{"formula": "amorphous SiO2 with 4.1 OH per nm²", "case": "reaction [C4H7O2]* + Ru(EtCp)2 → EtCp* + [C4H7O2]Ru(EtCp) (Ru(EtCp)2 = bis(ethylcyclopentadienyl)ruthenium) at a full inhibitor layer of butanoic acid (bound by nPrCOOH + OH* → C4H7O2* + H2O; 3.4 per nm²), less one molecule per cell,, 1.45 nm² cell, gas at 10 Pa", "xc": "transition-state theory on HSE06-D3(BJ)//r2SCAN+rVV10", "remark": "not checked against measurements; from a constrained structure, not a true saddle; one patch of a glass that a learned potential made; the slab has a lower form; with estimated vibrations", "log10 of net reaction events per site per second at 150 °C, disregarding competing reactions": -46.4, "log10 of net reaction events per site per second at 250 °C, disregarding competing reactions": -38.2, "log10 of net reaction events per site per second at 350 °C, disregarding competing reactions": -32.5}
{"formula": "reaction of HCl(aq) with the low-k SiOCH model cluster Si(CH3)(OH)2-OSiH3 that cleaves the Si–O bond", "case": "3 more waters included explicitly, 1 mol dm⁻³ etchant with its components already associated, proceeds associatively", "xc": "ωB97M-V/C-PCM//B3LYP-D4", "remark": "this method missed its lab check", "Δ‡G at 25 °C (greatest increase from the reactants or any preceding local minimum) [kJ/mol]": 81.4, "per-bond log10 TST rate (rate in s⁻¹) for 1 M preassociated etchant at T = 25 °C": -1.5}